{"compound": "SiO₂/Si(001) (model 3)", "system": "Si atom (bonded to 2 O at 1.65 to 1.66 Å and 2 Si at 2.31 to 2.35 Å; 0.7 Å from the defect's centre; 0.9 Å into the Si from the interface) at a regular Si-Si bond with added F (charge -1; 0.4 Å into the Si from the interface) in a stack", "method": "PBEsol ΔSCF on HSE06 geometries", "remark": "atoms' shifts narrowly missed their lab check; one small model of the interface; the passivant doesn't stay bonded at the defect; the named bond stays whole, and another breaks; the frozen core made Si's shifts 12% too large in test molecules", "core-level Si 2p binding-energy shift (relative to the same atom without the defect) [eV]": -0.28, "initial-state part of the Si 2p shift (relative to the same atom without the defect) [eV]": -0.26, "final-state (screening) part of the Si 2p shift (relative to the same atom without the defect) [eV]": -0.02}
{"compound": "α-Al2O3", "space_group": "R-3c", "system": "interstitial O, charge 0, atom: Al with 7 O at 1.85 to 2.26 Å, 2.3 Å from the defect", "method": "HSE06 ΔSCF on r2SCAN geometries", "remark": "such values missed their lab check, which had only other elements", "core-level Al 2p binding-energy shift (relative to the perfect crystal) [eV]": 0.21}
{"compound": "α-PbO₂-type polymorph of TiO₂ with 4 substitutional Hf (Ti site) per 8 TiO₂ units", "system": "one quasirandom arrangement, vanishing stress tensor, sp. gr. P1", "method": "HSE06 on r2SCAN+rVV10 geometries", "remark": "not checked against measurements; the α-PbO2-type cell's phonons weren't tested", "calculated band gap [eV]": 4.68}
{"compound": "hydroxylated (-111) surface of monoclinic HfO₂ with 2.3 terminal OH/nm² and 2.3 bridging OH/nm²", "system": "band of the O-H stretch of hydrogen-bonded OH bonded to two Hf (one mode per cell) at the reacting site after the step O-H* + O-HfCl3* → (O)2HfCl2* + HCl (earlier: HfCl4 binds at O-H and loses Cl as HCl), 1.3 nm² surface cell", "method": "PBEsol", "remark": "not checked against measurements; the product may have lower forms", "infrared intensity (per cell, field normal to the surface) [km/mol]": 33}
{"compound": "Cl segregated at the Σ9 (114)[1-10] symmetric tilt grain boundary in fcc Ir", "system": "substitutional at an Ir site 0.2 Å from the GB plane, one solute per 1.25 nm²", "method": "r2SCAN", "remark": "this method missed its lab check", "segregation energy from a substitutional site in bulk Ir (negative if bound) [eV]": -1.82}
{"compound": "amorphous InGaO_x (In/Ga = 2/1)", "system": "O atom (bonded to 2 In and 1 Ga; 1.87 Å from the defect) at interstitial H (charge +1; as a hydroxyl; nearest metals In at 2.5 Å, In at 2.6 Å, Ga at 2.6 Å, In at 2.6 Å and In at 2.7 Å)", "method": "r2SCAN", "remark": "such values missed their lab check; a learned potential made the glass", "quadrupole coupling C_Q of ¹⁷O [MHz]": -3.80, "field-gradient asymmetry η": 0.78}
{"compound": "Ru(0001) (clean surface)", "system": "reaction nPrCOOH → C4H7O2* + H* (by O-H scission; nPrCOOH = butanoic acid), surface cell area 1.01 nm²", "method": "optB88-vdW//r2SCAN+rVV10", "remark": "r2SCAN+rVV10 missed its lab check on barriers", "activation barrier (from the adsorbed state) [eV]": 0.41, "transition-state energy (relative to the separated reactants) [eV]": -0.70}
{"compound": "anatase TiO2 with 1 Pb for Ti and 1 O vacancy in 8 formula units", "system": "lowest arrangement found, stress-free, space group Cm", "method": "HSE06 on r2SCAN+rVV10 geometries", "remark": "not checked against measurements; the anatase cell is partly reconstructed", "calculated band gap [eV]": 3.38}
{"compound": "H-terminated Si₀.₅Ge₀.₅(100)-(2×1) (one H per dimer atom)", "system": "(dimethylamino)trimethylsilane adsorbed, 1.22 nm² surface unit cell, gas-phase pressure of 10 Pa", "method": "transition-state theory on HSE06-D3(BJ)//r2SCAN+rVV10", "remark": "not checked against measurements; one random arrangement of the alloy", "log10 of the equilibrium fractional coverage by the intact molecule, ignoring reactions (250 °C)": -7.9}
{"compound": "CaCu₄In", "space_group": "F-43m", "method": "r2SCAN + Boltzmann transport", "remark": "this method missed its lab check", "electron mean free path at 295 K, as ρλ over the phonon-limited resistivity [nm]": 8.23, "current-weighted electron mean free path at 295 K [nm]": 9.36}
{"compound": "InGaZnO4", "space_group": "P2/m", "system": "Ag on Ga's site, with its cations ordered, net spin 0 μB at charge 0 and 1 μB at charge -1", "method": "DD-r2SCAN", "mass-weighted displacement ΔQ between the charge states (0/-1) [amu^½ Å]": 1.85, "largest displacement of an atom between the charge states (0/-1) [Å]": 0.15}
{"compound": "phosphorus–selenium neutral-atom pair in isolation", "system": "lowest electronic state found, relative to the separated-atom limit", "method": "scalar-relativistic Hartree-Fock", "remark": "not checked against measurements", "interaction energy (1.1 Å apart) [eV]": 62.11, "interaction energy (1.2 Å apart) [eV]": 40.49, "interaction energy (1.3 Å apart) [eV]": 25.39, "interaction energy (1.4 Å apart) [eV]": 15.11, "interaction energy (1.5 Å apart) [eV]": 8.298, "interaction energy (1.6 Å apart) [eV]": 3.943}
{"compound": "polar orthorhombic HfO₂ (S.G. 29, Pca21), 3.12% O site vacancies, uncompensated", "system": "(111) film at -2% biaxial strain, Hf32O62 cell, uniform polarization reversal with the polar and spacer layers swapping roles", "method": "HSE06 on r2SCAN+rVV10 geometries", "calculated band gap (at the transition state) [eV]": 2.34}
{"compound": "reaction in which HCl cleaves the Hf–N bond of Hf(OH)₃-NHHf(OH)₃, a model fragment of an oxidised hafnium nitride surface, in an aqueous medium", "system": "route starting with metal binding of the new group, in 1 M pre-associated etchant with 3 extra explicit solvent waters", "method": "ωB97M-V/C-PCM//B3LYP-D4", "remark": "this method missed its lab check; the metal has fewer neighbors than in many solids, so may react far more easily than its film; the metal may hold too few waters; ωB97M-V's barriers on metals are below measured ones; forms with a further bridge, which can be much lower, were left out", "Gibbs energy barrier at 25 °C (largest rise from the reactants or any minimum reached first) [kJ/mol]": 76.4, "log10 of the Eyring rate per bond in s⁻¹ (25 °C, 1 mol/L of preassociated etchant)": -0.6}
{"compound": "an O vacancy holding two H in amorphous Ga2O3", "system": "mean over sites", "method": "r2SCAN + transition-state theory", "remark": "a learned potential made the glass; not checked against measurements", "log10 of the lowest-barrier hop's rate per second (charge 0, from two H on metals to H2, at 100 °C)": -4.4, "log10 of the lowest-barrier hop's rate per second (charge 0, from two H on metals to H2, at 250 °C)": 0.6, "log10 of the lowest-barrier hop's rate per second (charge 0, from two H on metals to H2, at 400 °C)": 3.4}
{"compound": "Co(CO)₃ + SiH₂Cl₂ → CoH(SiHCl₂)(CO)₃ (gas phase, oxidative addition)", "method": "r2SCAN-D4//ωB97X-D3(BJ)", "remark": "the same calculation in ωB97M-V missed its lab check on transition metals' reaction enthalpies; the bond is only partly broken in the product", "reaction enthalpy at 298 K [kJ/mol]": -76.7}